DFT results

With GGA-PBEsol, we obtain for Hf2 O6 Pb1 Sr1 [Pmma] (Pmma atomic arrangement with 67% mixed pairs) a calculated energy band gap of 3.32 eV.

With HSE06, we obtain for Cd2 Mg1 Te6 Zn3 [Cm] (-1.5% (010) biaxial strain) a calculated energy band gap of 1.86 eV.

Calculations on Mn3HgS4 [Pmm2] with HSE06 (remark: not the ground state) yield a calculated energy band gap of 1.49 eV.

Calculations on Fe2Co3Ga [P-3m1] (+3% biaxial strain in the (0001) plane) with r²SCAN yield a calculated energy band gap of 0.00 eV.

With HSE06, we obtain for In1 Pd3 [Pm-3m] (uniaxial [111] strain of +0.8%) a calculated energy band gap of 0.00 eV.

Calculations on Al2 Ge3 Ni1 Pt4 [Amm2] with PBEsol+DMFT yield a calculated energy band gap of 0.00 eV.

With HISS, we obtain for wurtzite zinc(II) selenide [P63mc] (uniaxial [1-100] strain of -2.25%) a calculated energy band gap of 2.84 eV. In experiments on unstrained ZnSe (wurtzite, P63mc), the band gap is 2.8 eV.

With HSE06+D3(BJ), we obtain for C10H10Cl4N2Pt [C2/m] (at a pressure of 6 GPa) a calculated energy band gap of 2.16 eV.

Calculations on CsCdCO3F [P-6m2] with BLYP yield a calculated energy band gap of 1.04 eV.

Calculations on Hg3 Mn3 Se2 Te4 [P3m1] with PBEsol+DMFT yield a calculated energy band gap of 0.00 eV.

With r2SCAN+D3(BJ), we obtain for C6H2F4 (tetrafluorobenzene) [P21/c] (at a pressure of 2 GPa) a calculated energy band gap of 3.94 eV.

Calculations on ordered VSe0.25S0.75Te [Cm] with HSE06+D3(BJ) yield a calculated energy band gap of 0.00 eV.

Calculations on Al2 B1 Ga2 P5 [R3m] (R3m atomic arrangement with 0% mixed pairs) with BEEF-vdW yield a calculated energy band gap of 0.78 eV.

Calculations on As1 B3 P2 [Pmm2] (at a pressure of 4 GPa) with SCAN0 yield a calculated energy band gap of 2.64 eV.

With LDA, we obtain for MnS (manganese monosulfide) [R-3m] (cell parameters taken from MnSe) a calculated energy band gap of 1.08 eV.

With r2SCAN+D3(BJ), we obtain for C6H6N2O5 [P21/c] (at a pressure of 4 GPa) a calculated energy band gap of 2.90 eV.

Calculations on SiBr3 (hexabromodisilane) [R-3] with HSE06+D3 yield a calculated energy band gap of 5.33 eV.

Calculations on ordered Cs0.5Rb0.5H [P4/mmm] (+1.2% (110) biaxial strain) with GW (G0W0 from PBE) yield a calculated energy band gap of 4.41 eV.

With r²SCAN, we obtain for B3 V2 Zr2 [C2/m] (+2% (010) biaxial strain) a calculated energy band gap of 0.00 eV.

Calculations on Cu2 Hg1 Pb1 S2 Te2 [Fmm2] with HSE06 yield a calculated energy band gap of 0.00 eV.

With M06-SX, we obtain for C7H7ClO4 [P-1] (at a pressure of 2 GPa) a calculated energy band gap of 3.78 eV.

With HSE06, we obtain for ZnTe (zinc telluride) [P4/nmm] a calculated energy band gap of 1.13 eV. Experimentally, ZnTe (F-43m) has a band gap of 2.26 eV (298 K).

Calculations on ordered Ba0.5Ca0.5SnO3 [P4/mmm] with DD-r2SCANH yield a calculated energy band gap of 4.11 eV.

With LDA, we obtain for As1 In6 P4 Sb1 [P3m1] (-3% biaxial strain parallel to (0001), zero out-of-plane strain) a calculated energy band gap of 0.00 eV.